We ran PBEsol on zinc-blende BSb and found that its a is 5.221 Å.